DFT results

Task: estimate the GGA-PBEsol result for Pd2TeSe6 in P-31m (remark: doubtful: it relaxed to a cell whose proportions differ from the given one's by over 8%).
Answer: ΔEf -0.2 eV/atom

Q: What does r2SCAN+SOC give for Cd2Zn4S2TeSe3 in C2, no. 5 (remark: doubtful: it includes the strain energy of another functional's geometry)?
A: The ΔEf is -0.6 eV/atom.

Task: estimate the r2SCAN+rVV10 result for AuCu3Al2 in I41/amd, no. 141.
Answer: ΔEf -0.2 eV/atom

Task: estimate the SevenNet-l3i5 (machine-learned potential) result for HgTl2PbBr4 in C2/m, no. 12 (remark: doubtful: it relaxed to a cell whose proportions differ from the given one's by over 8%).
Answer: ΔEf -0.8 eV/atom

Task: estimate the LDA result for Sn4Si3Ge5 in Cm, no. 8.
Answer: ΔEf 0.1 eV/atom

Task: estimate the GGA-PBEsol result for GaAl4AsSb4 in Imm2, no. 44.
Answer: ΔEf -0.2 eV/atom

Task: estimate the PET-OMat-S (machine-learned potential) result for CaPtSn in P-62m, no. 189.
Answer: ΔEf -0.9 eV/atom

Q: What does HSE06 give for Ca3Bi3As2PS3 in Cm, no. 8?
A: The ΔEf is -1.0 eV/atom.

Task: estimate the r²SCAN result for Ca3Bi3As2PSe2S in P1, no. 1.
Answer: ΔEf -1.0 eV/atom

Task: estimate the r2SCAN+rVV10 result for CrPO5 in P4/n, no. 85.
Answer: ΔEf -2.1 eV/atom

Q: What does optB88-vdW give for Mg2Hg4SeS5 in P1, no. 1 (remark: doubtful: it includes the strain energy of another functional's geometry)?
A: The ΔEf is -0.6 eV/atom.

Task: estimate the SevenNet-0 (machine-learned potential) result for Y2HfTi3Rh6 in I4mm, no. 107.
Answer: ΔEf -0.9 eV/atom